First-principles data

crystal  symmetry  theory  remark  result
Ba$_{24}$AuZr$_5$O$_{36}$  P1  r2SCAN0  the magnetic order is undecided  largest local moment 0.37 μ_B; spontaneous magnetization 0.01 T
nickel niobate  P4$_2$/mnm  r²SCAN  -  largest local moment 1.64 μ_B; spontaneous magnetization 0.00 T; FM stabilisation energy against the most favourable competing order -8 meV per magnetic atom